Calculated properties

Compound, Space group, Case, Functional, "Near-Fermi-level density of states (DOS, window half-width ≈ 0.2 eV) [states/eV per atom]", Strain energy [meV per atom], Axial stress under uniaxial loading (tensile positive) [GPa]
Zn3N2, Fmmm, -1.2% uniaxial strain along [001], r2SCAN, 0.056, 1.545, -3.648